Simulation summary

Q: What does HSE06+SOC give for the ZnCdTe (Zn content 12.5%)/MgSTe (Te content 87.5%) heterojunction, pseudomorphic on MgS0.125Te0.875(001)?
A: The electron barrier from the first layer into the second layer is 0.736 eV, the hole barrier from the first layer into the second layer is 0.775 eV, the theoretical energy gap of the first layer is 1.29 eV and the theoretical energy gap of the second layer is 2.80 eV.

Task: estimate the HSE06+SOC result for the ZnCdSe (Zn content 18.75%)/Zn0.125Cd0.5Mg0.375S0.4375Se0.4375Te0.125 heterojunction, pseudomorphic on Zn0.25Cd0.75Se(001).
Answer: electron barrier from the first layer into the second layer 0.409 eV, hole barrier from the first layer into the second layer 0.115 eV, theoretical energy gap of the first layer 1.49 eV and theoretical energy gap of the second layer 2.01 eV